DFT results

clean GaP(110) surface, reaction Sb(CH3)3(g) → Sb(CH3)2* + CH3* (dissociative adsorption; Sb(CH3)2 goes to the P atom and CH3 to the Ga atom) at two bonded surface atoms (bare Ga and bare P), 1.25 nm² supercell
functional: HSE06-D3(BJ)//r²SCAN+rVV10
remark: r2SCAN+rVV10 missed its lab check on barriers; a higher saddle may lie on the way
ΔE‡ relative to the adsorbed reactants: 1.87 eV
saddle-point energy relative to the reactant asymptote: 0.39 eV
reverse activation energy: 2.21 eV

an intermediate of the gas-phase ligand exchange Ir(CH3)3F3 + Al(CH3)3 → Ir(CH3)4F2 + Al(CH3)2F, doublet, whose only reacting bonds are the old Al-C and the new Al-F, off the path
functional: ωB97X-D3(BJ)
S − ΣS(free reactants) at 298 K, 1 bar: -141.2 J/(mol K)
Hirshfeld charge of the first reactant fragment: -0.27 e
Nα − Nβ on the first reactant fragment: 0.01

amorphous In-Ga-Zn oxide (In:Ga:Zn = 1:2:1), O atom (bonded to 1 In and 2 Ga; 2.88 Å from the defect) at an O vacancy holding two H (charge 0; as two H on metals; the missing O was bonded to 2 Ga and 1 Zn; nearest metals Ga at 1.7 Å, Zn at 2.6 Å, Ga at 2.6 Å, Ga at 3.1 Å and Ga at 3.1 Å)
functional: r2SCAN
remark: not checked against measurements; a learned potential made the glass; includes a lasting rearrangement of the glass; with the core hole its sign may differ
initial-state O 1s core-level shift (CLS) from the mean O binding energy in the defect-free film: 0.25 eV
O 1s binding energy shift in the initial-state approximation, relative to the same atom without the defect: 0.47 eV

a single Au adatom on Cu(110) under 3% of biaxial compression
functional: transition-state theory on r²SCAN+rVV10
remark: not checked against measurements
site-to-site jump frequency per path along the easiest direction at 25 °C: 140000 s⁻¹
site-to-site jump frequency per path along the easiest direction at 100 °C: 3.6e+06 s⁻¹
site-to-site jump frequency per path along the easiest direction at 250 °C: 1.5e+08 s⁻¹
site-to-site jump frequency per path along the easiest direction at 400 °C: 1.2e+09 s⁻¹